{"compound": "ZnGaInO₄", "space_group": "P2/m", "system": "pair made of a hafnium substitutional on indium and a vacant gallium site, with its cations ordered, on the In site with 6 O neighbours at a mean 2.19 Å, net spin 1 μB at charge +1 and 2 μB at charge 0, in a metastable form at charge +1", "method": "r2SCAN", "remark": "may be a broken-symmetry spin state; one charge is never the lowest (negative U); one charge would lose its carrier to a band; from an extrapolated curve; such values missed their lab check", "energy released on relaxing charge state +1 from the equilibrium geometry of charge state 0 to its own [eV]": 0.31, "HR factor, q = +1, starting at the q = 0 geometry": 6.3}